Calculated properties

Crystal	Space group	Functional	Result
Mg₂Pd₃Si₂	R3m	r²SCAN	mean atoms-in-molecules (AIM) basin volume for Mg 5.5 Å³; mean atoms-in-molecules (AIM) basin volume for Pd 20.6 Å³; mean atoms-in-molecules (AIM) basin volume for Si 18.3 Å³
SrAuZn2Si	I4mm	r²SCAN	mean atoms-in-molecules (AIM) basin volume for Sr 18.1 Å³; mean atoms-in-molecules (AIM) basin volume for Au 27.4 Å³; mean atoms-in-molecules (AIM) basin volume for Zn 16.0 Å³; mean atoms-in-molecules (AIM) basin volume for Si 21.7 Å³